Formula; Symmetry; Case; Functional; Remark; Result
monoclinic NaBiO2; C2/c; +0.75% uniaxial strain along [001]; MACE-MPA-0 (machine-learned potential); -; "energy relative to the unstrained cell 0.301 meV/atom; uniaxial stress, positive in tension 0.803 GPa"
Ga4Sb3As; P-43m; -1% uniaxial strain along [001]; SevenNet-l3i5 (machine-learned potential); -; "energy relative to the unstrained cell 0.342 meV/atom; uniaxial stress, positive in tension -0.388 GPa"
tetragonal PbSnSeTe; P4/mmm; +2.4% biaxial strain in the (001) plane; WC; -; "energy relative to the unstrained cell 14.69 meV/atom; mean in-plane stress, positive in tension 3.001 GPa"
monoclinic PtPdTeSe3; Pc; +3% biaxial strain in the (001) plane, other dimensions held; optB88-vdW; doubtful: it relaxed to a cell whose proportions differ from the given one's by over 8%; "energy relative to the unstrained cell 12.61 meV/atom; mean in-plane stress, positive in tension 2.580 GPa"
cubic BaSnO3; Pm-3m; +2.4% biaxial strain in the (110) plane; DFT (r2SCAN); -; "energy relative to the unstrained cell 15.27 meV/atom; mean in-plane stress, positive in tension 7.160 GPa"
Si2GeSn; Pm; +4.5% biaxial strain in the (010) plane; DFT (PBE); -; "energy relative to the unstrained cell 38.98 meV/atom; mean in-plane stress, positive in tension 5.141 GPa"
CoNi3Si8; R-3m; +1% biaxial strain in the (0001) plane, other dimensions held; PET-MAD-S 1.6 (machine-learned potential); -; "energy relative to the unstrained cell 2.940 meV/atom; mean in-plane stress, positive in tension 3.518 GPa"
orthorhombic ScHfMo2Ga2; Amm2; +3% uniaxial strain along [010], other dimensions held; DFT (PBEsol); doubtful; energy relative to the unstrained cell 10.05 meV/atom
orthorhombic VW; Cmmm; -4.5% biaxial strain in the (001) plane, other dimensions held; CHGNet 0.3.0 (machine-learned potential); -; "energy relative to the unstrained cell 110.5 meV/atom; mean in-plane stress, positive in tension -27.52 GPa"
wurtzite AlAs; P6_3mc; -1% biaxial strain in the (10-10) plane; SevenNet-l3i5+D3(BJ) (machine-learned potential); -; "energy relative to the unstrained cell 1.785 meV/atom; mean in-plane stress, positive in tension -1.268 GPa"
Sn4Si4C5Ge3; Pm; -2.25% biaxial strain in the (100) plane; DFT (r2SCAN); doubtful; energy relative to the unstrained cell 13.32 meV/atom
orthorhombic W2MoSi6; C222; -3% biaxial strain in the (010) plane; PET-OMAD-S (machine-learned potential); -; "energy relative to the unstrained cell 37.02 meV/atom; mean in-plane stress, positive in tension -15.63 GPa"